Calculated properties

crystal & symmetry & case & functional & remark & electron work function [eV] \\
\hline
HfZrN$_{2}$(11-20) surface & P-6m2, hexagonal & 9.4 Å thick film & vdW-DF-cx & - & 3.28 \\
In2SeS & - & Sb substituting for Se in a sheet, under -1.2% of biaxial strain in its plane, 11.1% Sb & DFT (PBEsol) & doubtful & 5.70 \\
RuCuAl$_{4}$(101) surface & P4/mmm, tetragonal & 13.4 Å thick film & DFT (PBEsol) & - & 4.33 \\
ZrWC$_{2}$ & - & (11-20) film, ≈9-Å-thick layer with the outermost W substituted by Nb, indices in the ordered crystal's lattice basis & DFT-LDA & - & 3.27 \\
TiGeSi(110) surface & F222, orthorhombic & 8.5 Å thick film & DFT (PBEsol) & - & 4.07 \\
CaZrAl$_{2}$Pb$_{2}$(100) surface & I4mm, tetragonal & 8.5 Å thick film & DFT-LDA & - & 3.77 \\
Al2Cu & C2/m & (100) surface, 15.9 Å film & DFT (PBEsol) & - & 4.16 \\
CrB (chromium monoboride) & - & (001) film, thickness of about 9 Å, with substitution of the outermost Cr by Mo & r2SCAN meta-GGA & - & 4.17 \\